Computed values

kinetic Monte Carlo on r2SCAN (our DFT code) gives the oxygen adlayer formed by exposing Re(0001) to 4 langmuirs of O₂ at 400 K an oxygen coverage of 0.10 ML.
LDA (SIESTA, on a learned potential's structure, single-ζ) gives a Σ19(116) grain boundary in Cu with S in hole 1 and S in hole 2 and its roomy atom taken out and its tight atom taken out a specific resistance of 0.5913 fΩ m².
r2SCAN (VASP, relaxed) gives Sb substituting for Si in atomic layer 1 of the interface between amorphous Ti₀.₆₂Si₀.₃₈ and Si (site 3, coordinated by 4 Ti and 3 Si, sample 2) a segregation energy from the bulk of -0.548 eV, a shift of the electron barrier of -0.191 eV and a volume added by the dopant of 8.04 Å³.
DFT (r2SCAN) predicts that substitutional As on Si site 1 of plane 3, with 4 Si nearest neighbors, in sample 3 of an amorphous Ti₀.₃₃Si₀.₆₇ contact to Si has a volume added by the dopant of 1.01 Å³, an energy left once the dopant is taken out of 0.00089 eV and a volume change left once the dopant is taken out, in size of 0.16 Å³.
LDA (SIESTA, on a learned potential's structure, single-ζ) predicts that a Σ13(134) molybdenum grain boundary with sulfur replacing the host atom at the large-volume site has a specific resistance of 0.9654 fΩ m².
PET-MAD (a learned potential, unrelaxed) gives C substituting for Si in atomic layer 1 of the interface between amorphous Hf₀.₅₀Si₀.₅₀ and Si (site 3, coordinated by 1 Hf and 4 Si, sample 4) a segregation energy from the bulk of 0.297 eV.
OrbMol (a learned potential, on PBE0 structures) predicts that the insertion of B(OH) into H3Si-SiH3 has a reaction energy of -169.91 kJ/mol and a singlet-triplet gap of the attacker of 276.15 kJ/mol.
PET-MAD (a learned potential) predicts that the Pb jump along Si(1+)-Si(1+)-O at the SiO₂/Si(111) interface (model A, entry 16: Si-Si distance 2.30 Å, Si-O-Si angle 135°) has an energy change in the hop of -0.397 eV and a migration barrier of 3.44 eV.
hybrid DFT (HSE06) gives one carbon atom moving along the Ge-O-Si⁴⁺ linkage (one Si⁴⁺ replaced by Ge) in the amorphous SiO₂ network (model A, across 31, 142° Si-O-Si angle) a formation energy relative to the atom in crystalline Si of 3.76 eV and an energy change in the hop of 0.704 eV.
PET-MAD (a learned potential) gives one phosphorus atom moving along the Si⁰–Si⁺¹–O pathway (entry 27, with a 2.35 Å Si–Si bond and a 141° Si–O–Si angle) at the model A interface between (001) silicon and SiO₂ in a system of charge +1 a formation energy relative to the atom in crystalline Si and a host with the same charge of 3.15 eV and a migration barrier of 0.709 eV.
MP2 (PySCF) predicts that the insertion of InI into H3C-SiH3 has an insertion barrier of 239.84 kJ/mol, a reaction energy of 62.24 kJ/mol and a singlet-triplet gap of the attacker of 302.70 kJ/mol.
r2SCAN (our DFT code, four layers) predicts that oxygen on Ni(111) at +2% strain has a O adsorption energy at 1/4 ML of -2.70 eV and a change in work function at 1/4 ML of 0.93 eV.
r2SCAN (CP2K, relaxed) gives H hopping along O-Si⁴⁺-O at a thick Si(001)/SiO2 interface, model D (around 16: Si-O-Si 131° and 139°) a formation energy relative to the atom in crystalline Si of 0.26 eV and a migration barrier of 1.11 eV.
PET-MAD (a learned potential) gives Be hopping along Si⁰-Si²⁺-O at a Si(001)/SiO2 interface, model A (entry 15: Si-Si 2.34 Å, Si-O-Si 138°) a formation energy relative to the atom in crystalline Si of 0.287 eV and a migration barrier of 1.35 eV.
HSE06+SOC gives the S impurity occupying Si site 5 in layer 1 of an amorphous Ti₀.₅₀Si₀.₅₀ contact to Si (3 Ti and 2 Si neighbors, wide sample 4) a segregation energy from the bulk of -2.33 eV and a shift of the electron barrier of -0.029 eV.
HSE06 (VASP, free layers: 2, layers: 4) gives oxygen on a monolayer of Pd on Pt(111) at +2% strain a O adsorption energy at 1/4 ML of -1.26 eV and a change in work function at 1/4 ML of 0.71 eV.
PET-MAD (a learned potential) predicts that oxygen adsorbed on a single atomic layer of rhodium over iridium on silver (111) subjected to +2% strain has a O adsorption energy at 1/4 ML of -3.36 eV, a O adsorption energy from 1/4 to 1/2 ML of -3.00 eV, a O adsorption energy from 1/2 to 1 ML of -2.38 eV and a upright O vibration at 1/4 ML of 389 cm⁻¹.
HSE06 (our DFT code, free layers: 2, k points: 12, layers: 4) gives O on Al–Pt–Al(111) under +5% strain a O adsorption energy at 1/4 ML of -4.54 eV, a O adsorption energy from 1/4 to 1/2 ML of -4.83 eV, a O adsorption energy from 1/2 to 1 ML of -5.44 eV and a change in work function at 1/4 ML of -0.04 eV.
HSE06 (CP2K, on relaxed structures) gives As hopping along Se(for O)-Si⁴⁺-O at a Si(111)/SiO2 interface, model D (around 24: Si-O-Si 145° and 134°) a formation energy relative to the atom in crystalline Si of 2.51 eV and an energy change in the hop of 1.64 eV.
r2SCAN (VASP) gives the O₂/Rh(111) system without coadsorbates a O2 dissociation barrier of 0.00 eV, a O2 dissociative adsorption energy of -3.81 eV and a work function before O2 arrives of 5.05 eV.
a tunnelling model on r2SCAN (VASP, relaxed, spin orbit: False) predicts that the Sb dopant occupying Si site 1 in layer 5 of an amorphous Ti₀.₅₀(Si,Ge)0.50 contact to Si₀.₅Ge₀.₅ (3 Ge and 1 Si nearest neighbors, sample 16) has a log10 of the contact resistivity in Ω cm² of -9.43.
PET-MAD (a learned potential, unrelaxed) gives the amorphous Ti₀.₅₀(Si,Ge)0.50 contact to Si₀.₅Ge₀.₅ with Ge replaced by In at film site 1 (neighbouring atoms 1 Ti, 2 Ge and 2 Si, sample 19) a segregation energy from the bulk of -0.323 eV.
r2SCAN (VASP, unrelaxed) predicts that substitutional Sn on Si site 2 of plane 4, with 4 Si nearest neighbors, in sample 11 of an amorphous Ti₀.₅₀Si₀.₅₀ contact to Si has a segregation energy from the bulk of -0.0995 eV and a shift of the electron barrier of -0.00406 eV.
a tunnelling model on HSE06+SOC gives S for Si in plane 1 (site 1, with 2 Ge and 2 Si as neighbours) at a contact of amorphous Ti0.50(Si,Ge)0.50 on Si0.5Ge0.5, sample 11 a log10 of the contact resistivity in Ω cm² of -8.63.
r2SCAN (VASP, on a learned potential's structure, coarse mesh) predicts that a Σ = 7 (123) boundary in Cu with C inserted into interstice 2 has a segregation energy per defect of -0.679 eV and a boundary energy of 0.545 J/m².
PET-MAD (a learned potential) predicts that Ga hopping along Si⁴⁺-O-Si⁴⁺ in amorphous SiO2 with an oxygen vacancy (across 47: Si-O-Si 167°) at +4.0% strain has a formation energy relative to the atom in crystalline Si of 1.95 eV and an energy change in the hop of -0.313 eV.
LDA (CP2K, unrelaxed, minimal basis) gives a Σ13(134) grain boundary in Cu with O for its roomy atom and its tight atom taken out a specific resistance of 0.7757 fΩ m².
r2SCAN (CP2K, relaxed, mesh: 3) predicts that O hopping along Si⁰-Si²⁺-O at a thick Si(001)/SiO2 interface, model D (entry 16: Si-Si 2.31 Å, Si-O-Si 132°) has a formation energy relative to the atom in crystalline Si of -0.592 eV and an energy change in the hop of 5.18 eV.
PET-MAD (a learned potential) predicts that O hopping along Ge(for Si⁰)-Si²⁺-BH(for O) at a Si(001)/SiO2 interface, model A (entry 20: Si-Si 2.36 Å, Si-O-Si 139°) with charge +1 has an energy change in the hop of -1.50 eV and a migration barrier of 1.10 eV.
hybrid DFT (HSE06) predicts that Al migration along Si⁴⁺-O-Si⁴⁺ in amorphous SiO₂ (model B, across site 27, Si-O-Si angle 137°) has a formation energy relative to the atom in crystalline Si of 2.37 eV, an energy change in the hop of -0.00486 eV and a migration barrier of 0.569 eV.
OrbMol (a learned potential, on PBE0 structures) predicts that the insertion of SiH₂ into the H₃Si–OH bond has a binding energy of the complex of 63.33 kJ/mol, an insertion barrier of -32.81 kJ/mol and a reaction energy of -208.83 kJ/mol.
DFT (r2SCAN) predicts that In substituting for Si in atomic layer 3 of the interface between amorphous Ti₀.₅₀Si₀.₅₀ and Si (site 4, coordinated by 1 Ti and 4 Si, sample 23) has a volume added by the dopant of 7.95 Å³, an energy left once the dopant is taken out of 0.00034 eV and a volume change left once the dopant is taken out, in size of 0.016 Å³.